| Formula | Space group | Method | Lowest Γ-point phonon frequency excluding acoustic modes (imaginary reported as negative) [cm⁻¹] |
|---|---|---|---|
| In5GaSe3S3 | Cm, monoclinic | rVV10 | 40.65 |
| Y2ScAlO6 | P21/c, monoclinic | MACE-MPA-0 (machine-learned potential) | 109.0 |
| ZrCo2Ni4 | I4/mmm | GGA-PBEsol | 133.9 |
| Pt2AuAg3 | P-3m1, trigonal | PET-OMat-S (machine-learned potential) | 56.76 |
| KNaCu2Te2 | P-3m1, trigonal | MACE-MPA-0 (machine-learned potential) | 33.19 |
| YPd3Au4 | Immm | PET-OMat-S (machine-learned potential) | 59.64 |
| Mg6AgAl | I4/mmm | GGA-PBEsol | 72.94 |
| Y3Ru2Ge4 | C2/m, monoclinic | GGA-PBEsol | 89.16 |
| CaY2Ru | P4/mmm, tetragonal | PET-MAD-S 1.6 (machine-learned potential) | 70.46 |
| MoRh5Ga4 | P4/mmm | PET-OMAD-S (machine-learned potential) | 58.09 |
| La3Pt2Si4 | C2/m, monoclinic | PET-OMat-S (machine-learned potential) | 64.15 |
| L12 Pd3Cu | - | MEAM (force field) | 116.8 |
| HfTiNb2Ge2 | I4mm, tetragonal | PET-OMat-S (machine-learned potential) | 89.92 |
| Ge4SSe3 | P21/m, monoclinic | r2SCAN+rVV10 | 35.45 |
| Co4NiIn5 | P4/mmm | MACE-MPA-0 (machine-learned potential) | 57.79 |
| Ti3Ir2CuGaAl2 | Amm2, orthorhombic | PET-MAD-S 1.6 (machine-learned potential) | 89.77 |